First-principles data

[hybrid DFT (HSE06)] diamond cubic silicon in Fd3̄m, defect pair of the vacancy and a Cl interstitial defect (Va_Si–Clᵢ), net spin moment: 0 μB for charge +1, 1 μB for charge 0 (remark: may be a broken-symmetry spin state; such values missed their lab check): relaxation energy (charge +1, from the geometry of charge 0) = 0.17 eV, Huang Rhys factor (charge +1, from the geometry of charge 0) = 9.4, effective phonon energy (charge +1, along the +1/0 configuration coordinate) = 18 meV, relaxation energy (charge 0, from the geometry of charge +1) = 0.10 eV, Huang Rhys factor (charge 0, from the geometry of charge +1) = 5.4, effective phonon energy (charge 0, along the +1/0 configuration coordinate) = 18 meV
[DD-r2SCAN] beta-silicon nitride in P6₃/m, defect pair of a Si-on-N antisite defect and a vacant N site (SiN–VN), 3-fold Si-coordinated N site (mean distance 1.73 Å) and 3-fold Si-coordinated N site (mean distance 1.74 Å), total magnetic moment 1 μB for q = +1 and 0 μB for q = 0, metastable configuration for q = 0 (remark: such values missed their lab check): relaxation energy (charge +1, from the geometry of charge 0) = 0.98 eV, Huang Rhys factor (charge +1, from the geometry of charge 0) = 17, effective phonon energy (charge +1, along the +1/0 configuration coordinate) = 50 meV, relaxation energy (charge 0, from the geometry of charge +1) = 1.01 eV, Huang Rhys factor (charge 0, from the geometry of charge +1) = 17, effective phonon energy (charge 0, along the +1/0 configuration coordinate) = 54 meV
[hybrid DFT (HSE06)] alpha-quartz silica, substitutional Nb impurity at the Si site (NbSi), net spin moment: 2 μB for charge -1, 1 μB for charge -2 (remark: a lower electronic state was found; such values missed their lab check): relaxation energy (charge -1, from the geometry of charge -2) = 3.50 eV
[DD-r2SCAN] 4H-SiC in P63mc, P on C's site next to a vacancy of Si, on the hexagonal site of C and the quasi-cubic site of Si, net spin 1 μB at charge -2 and 0 μB at charge -3, in a metastable form at charge -3 (remark: the same atoms are lower as another defect; such values missed their lab check): relaxation energy (charge -2, from the geometry of charge -3) = 0.32 eV, Huang Rhys factor (charge -2, from the geometry of charge -3) = 6.5, effective phonon energy (charge -2, along the -2/-3 configuration coordinate) = 40 meV, relaxation energy (charge -3, from the geometry of charge -2) = 0.35 eV, Huang Rhys factor (charge -3, from the geometry of charge -2) = 6.7, effective phonon energy (charge -3, along the -2/-3 configuration coordinate) = 44 meV
[HISS] m-hafnium oxide, defect pair of a substitutional F impurity at the O site and a vacant O site (FO–VO), 3-fold Hf-coordinated O site (mean distance 2.08 Å) and 3-fold Hf-coordinated O site (mean distance 2.08 Å), total magnetic moment 1 μB for q = +2 and 0 μB for q = +1, metastable configuration for q = +1 (remark: the pair isn't bound at some charges; such values missed their lab check): relaxation energy (charge +2, from the geometry of charge +1) = 1.17 eV, Huang Rhys factor (charge +2, from the geometry of charge +1) = 38, effective phonon energy (charge +2, along the +2/+1 configuration coordinate) = 25 meV, relaxation energy (charge +1, from the geometry of charge +2) = 1.09 eV, Huang Rhys factor (charge +1, from the geometry of charge +2) = 37, effective phonon energy (charge +1, along the +2/+1 configuration coordinate) = 24 meV
[hybrid DFT (HSE06)] IGZO in P2/m, defect pair of a substitutional Li impurity at the Zn site and a vacant O site (LiZn–VO), cation-ordered model, O sublattice site surrounded by 3 In + 1 Zn at 2.12 Å on average, spin moment 0 μB at charge +1 and 1 μB at charge 0, higher-energy local minimum at charge +1 (remark: one charge is never the lowest (negative U); such values missed their lab check): relaxation energy (charge +1, from the geometry of charge 0) = 1.00 eV, Huang Rhys factor (charge +1, from the geometry of charge 0) = 40, effective phonon energy (charge +1, along the +1/0 configuration coordinate) = 20 meV, effective phonon energy (charge 0, along the +1/0 configuration coordinate) = 20 meV, emission width at 0 K (hole capture at charge 0) = 0.44 eV
[HISS] wurtzite gallium nitride in P6₃mc, vacant Ga site (VGa), N↑ − N↓ equivalent to 0 μB at q = +1 and 1 μB at q = 0, higher-lying local minimum at q = 0 (remark: the spin is unsure; may be a broken-symmetry spin state; such values missed their lab check): relaxation energy (charge +1, from the geometry of charge 0) = 0.73 eV, Huang Rhys factor (charge +1, from the geometry of charge 0) = 18, effective phonon energy (charge +1, along the +1/0 configuration coordinate) = 36 meV, relaxation energy (charge 0, from the geometry of charge +1) = 0.72 eV, Huang Rhys factor (charge 0, from the geometry of charge +1) = 17, effective phonon energy (charge 0, along the +1/0 configuration coordinate) = 37 meV